At the LDA level, S [P3_121, no. 152] shows a computed Eg (direct) of 1.842 eV.
According to optB88-vdW, WSeTe [P-6m2, no. 187] has a computed Eg (direct) of 0.451 eV.
According to r2SCAN0, BiSbSeTe2 [Cm, no. 8] (+2% biaxial strain in (001), no Poisson relaxation) has a computed Eg (direct) of 1.284 eV.
According to r2SCAN, CdSO4 [F-43m, no. 216] (at a pressure of 1.5 GPa) has a computed Eg (direct) of 4.355 eV.
At the PBE0@PBE level, AlNbN2Br2 [Pm, no. 6] (+1% biaxial strain in (100), no Poisson relaxation) shows a computed Eg (direct) of 3.963 eV.
At the PBE0@PBE level, Mo2SSe2Te [P3m1, no. 156] shows a computed Eg (direct) of 2.087 eV.
Experimentally, C (diamond, Fd-3m) has a smallest direct gap of 7.12 eV (natural diamond, onset of direct absorption, optical absorption). According to PBE0, 4H-C has a computed Eg (direct) of 7.583 eV.
At the PBEsol0 level, Sc2Ge2Te5 [P-3m1, no. 164] (at a pressure of 6 GPa) shows a computed Eg (direct) of 1.304 eV.
According to PBEsol, ordered Hf0.5Zr0.5O2 [Pc, no. 7] ((100) biaxial strain, ε = +1.5%) has a computed Eg (direct) of 3.849 eV.
According to PBE, TaVO5 [I4mm] has a computed Eg (direct) of 0.168 eV.
At the PBE level, Sc5AlN6 [Cm, no. 8] shows a computed Eg (direct) of 1.575 eV.
According to PBEsol, Cd2SeSO6 [Pm, no. 6] has a computed Eg (direct) of 3.305 eV.